At the r²SCAN+rVV10 level, a neutral tin vacancy in Cd3SnTe4 [I-42m] (32-atom supercell) (remark: doubtful) shows a total spin moment per cell of 0.500 μB and a maximum atom-resolved spin moment of 0.066 μB. At the HSE06 hybrid DFT level, the (100) surface of Hf2TiGe2 [P4/mbm] (10.3 Å film) shows an E_vac − E_F of 3.74 eV. According to GGA-PBEsol, the DyAsO4 (1 1 0) surface [I41/amd] (slab thickness = 5.0 Å) (remark: doubtful: the cell isn't fully relaxed) has an ionization potential of 6.10 eV. According to v2-sregTM, a neutral cobalt vacancy in SrRhCoSi2 [I-4m2] (25-atom supercell) has a D(E) averaged from about 0.4 eV below to about 0.4 eV above E_F of 0.428 states/eV per atom. At the MACE-MPA-0 (machine-learned potential) level, the (11-20) surface of Li2Nb2Se3S [P3m1] (5.2 Å film) shows a surface energy of 0.89 J m⁻². According to LAK, chlorine substituting for selenium in Rb2Pt3Se4 [Fmmm] (dopant: Cl, 6.25%) has a computed widest band gap in the vicinity of the Fermi level of 0.779 eV and a computed E_gap (HOMO-LUMO) of 0.000 eV. At the MS0 level, Fe4Al3Si [P4/mmm] shows a D(E) averaged from about 0.2 eV below to about 0.2 eV above E_F of 0.270 states/eV per atom, a spin polarisation near the Fermi level of -15.34 % and a maximum atom-resolved spin moment of 0.925 μB. According to r2SCAN meta-GGA, selenium substituting for boron in Pt3B [P6322] (sublattice concentration 1/6) has an a-axis lattice constant of 5.392 Å, a c-axis lattice parameter of 4.579 Å, an average of the 6 shortest interatomic distances from the doping site of 2.483 Å and a lattice volume change on a per-atom basis of 5.241 %. At the r2SCAN meta-GGA level, In2GaAl3Sb6 [Pm] shows an a-axis lattice constant of 7.704 Å, a length of lattice vector b of 4.447 Å and a c-axis lattice parameter of 10.91 Å. According to r2SCAN meta-GGA, Sc2TeSe [P63/mmc] has a computed bandgap energy of 0.00 eV. At the HSE06 hybrid DFT level, a (100) slab of Fe7Ni3 (roughly 13 Å in thickness, a {110} face of the cubic parent, outermost iron substituted with manganese) shows a D(E) averaged from about 0.2 eV below to about 0.2 eV above E_F of 0.350 states/eV per atom, a spin polarisation near the Fermi level of -37.18 % and a maximum atom-resolved spin moment of 4.178 μB. According to AM05, CuBiO2 [C2/m] has an electron effective mass of 0.41 m_e.